Computed values

formula, case, theory, remark, ⁷¹Ga C_Q [MHz], asymmetry parameter η of the electric field gradient tensor
amorphous InGaZnO_x (In/Ga/Zn molar ratio 1/4/1), "Ga atom (with a share of the trapped electrons; neighbours O at 1.92, 1.94 and 1.96 Å; nearest metal In at 2.74 Å; 1.7 Å from the defect) at an O vacancy holding one H (charge -1; as H on metal; the missing O was bonded to 1 In and 2 Ga; nearest metals Ga at 1.7 Å, In at 1.8 Å, Ga at 2.3 Å, Ga at 3.2 Å and Ga at 3.3 Å)", HSE06 on r²SCAN geometries, "such values missed their lab check; a learned potential made the glass; metals trap two of the electrons, and in HSE06 such forms are almost never as stable as charge +1", 24.4, 0.59